Simulation summary

compound & space group & method & calculated lowest direct G₀W₀ quasiparticle gap including SOC [eV] & calculated difference between the direct and fundamental band gaps (G0W0+SOC) [eV] \\
\hline
MgB4 & Pnma, no. 62 & G₀W₀@r²SCAN & 1.21 & 0.42 \\
GaAlN2 & P3m1, no. 156 & G₀W₀@r²SCAN (with r²SCAN's spin-orbit coupling added) & 4.68 & 0.00 \\
AgCd2InS4 & Cm & G₀W₀@r²SCAN (with r²SCAN's spin-orbit coupling added) & 1.30 & 0.00 \\
HfSiO4 & I41/amd & G₀W₀@r²SCAN (with r²SCAN's spin-orbit coupling added) & 8.61 & 0.37 \\
Zn2SiO4-III & Pnma, no. 62 & G₀W₀@r²SCAN (with r²SCAN's spin-orbit coupling added) & 5.76 & 0.00 \\
TlLaO3 & P21/m & G₀W₀@r²SCAN (with r²SCAN's spin-orbit coupling added) & 3.21 & 0.27 \\
Y2Ti2O7 & P21/c & G₀W₀@r²SCAN (with r²SCAN's spin-orbit coupling added) & 6.41 & 0.00 \\
SrZnO2 & Pmc21 & G₀W₀@r²SCAN (with r²SCAN's spin-orbit coupling added) & 3.53 & 0.00 \\